Computed values

At the r2SCAN+rVV10 level, a 5-atom In nanocluster on the (101) face of α-cristobalite SiO₂ carrying 2.4 Me3SiO groups/nm² and 2.4 OH groups/nm² (lowest form found, unreacted with the surface) (remark: this method missed its lab check; may include a change of the surface itself; an atom lies within the surface; rests on an intact structure that is metastable against reacting with the surface) shows a binding energy per atom against free atoms (positive if bound) of 1.57 eV and an energy to split into adsorbed clusters of 3 and 2 atoms of 2.11 eV. At the HSE06+D3(BJ)//r2SCAN+rVV10 level, a 6-atom Ta cluster on bare β-Si3N4(0001) (lowest form found, unreacted with the surface) (remark: the same calculation in r2SCAN+rVV10 missed its lab check; rests on an intact structure that is metastable against reacting with the surface; the surface is metastable, as it has a lower form; the flat form isn't level) shows a binding energy per atom against free atoms (positive if bound) of 7.29 eV and an energy to split into adsorbed clusters of 4 and 2 atoms of -2.46 eV.